SrCeGd11Cu3O24 (P1), (10-1)-oriented surface by r²SCAN (remark: may be polar) => surface energy 1.08 J/m2
Cs2(SH)(SeH) (Pm), (111)-oriented surface by r2SCAN+rVV10 => surface energy 0.19 J/m2
TlScSe2 (R-3m), (0001) surface by r2SCAN+rVV10 => surface energy 0.34 J/m2
CaCu5V2O12 (P2), (110)-oriented surface by r²SCAN => surface energy 0.80 J/m2
Ti6N5 (P63/mcm), (10-12)-oriented surface by r²SCAN => surface energy 2.35 J/m2
NaWO3 (Im-3), (100)-oriented surface by r²SCAN => surface energy 1.23 J/m2
W4ReB2P (I4/mcm), (105) surface by r²SCAN => surface energy 2.61 J/m2
Sc2CuAl3 (R-3m), (11-20)-oriented surface by r²SCAN => surface energy 1.64 J/m2